At the r2SCAN meta-GGA level, orthorhombic RbCuSb₂Se₄·H₂O (Pnma, #62) shows an electrons per atom (filled shells, Rb 4p) of 6.0, a band centre from the valence band top (filled shells, Rb 4p) of -11.43 eV, an electrons per atom (filled shells, Cu 3d) of 9.8, a band centre from the valence band top (filled shells, Cu 3d) of -1.60 eV, an electrons per atom (filled shells, Sb 5s) of 1.9 and a band centre from the valence band top (filled shells, Sb 5s) of -8.73 eV.
At the r2SCAN+rVV10 level, orthorhombic Y₃AuSe₂ (Immm, #71) shows an elastic constant (C11) of 129 GPa, an elastic constant (C12) of 27.3 GPa, an elastic constant (C13) of 74.0 GPa, an elastic constant (C22) of 173 GPa, an elastic constant (C23) of 32.6 GPa and an elastic constant (C33) of 125 GPa.